Compound	Symmetry	System	Method	Remark	Result
TiPt8	#139	geometry optimized at the r²SCAN level	LAK + Boltzmann transport with a constant mean free path	the same calculation in r2SCAN missed its lab check; the mean Hall coefficient's sign depends on the scattering that is assumed	low-field Hall coefficient R0 for H ∥ a at T = 295 K 0.098 ×10⁻¹⁰ m³/C; 295 K low-field ordinary Hall coefficient (B along c, electrons negative, holes positive) 0.097 ×10⁻¹⁰ m³/C; ordinary ⟨RH⟩ (295 K, B → 0, orientation average) 0.098 ×10⁻¹⁰ m³/C
single gas-phase pair of neutral Ne and Lu atoms	-	lowest state found, a positive value means Lu is the positive end of the dipole	scalar-relativistic r²SCAN	-	dipole moment at R = 3.25 Å -0.39 D